ωB97X-D3(BJ) gives the gas-phase ligand exchange Ti(N(CH3)2)3Cp + Zn(C2H5)2 → Ti(N(CH3)2)2(C2H5)Cp + Zn(N(CH3)2)(C2H5) a d(Ti–C) of the new bond in the first product of 2.12 Å, a first-product Mayer bond order for the newly created Ti–C bond of 1.08, a Hirshfeld charge q(Ti) in the first product of 0.41 e, a distance between the newly bonded Zn and N atoms in the second product of 1.82 Å, a Mayer bond order of the new Zn-N bond in the second product of 0.98 and a q(Zn) (Hirshfeld, second product) of 0.50 e.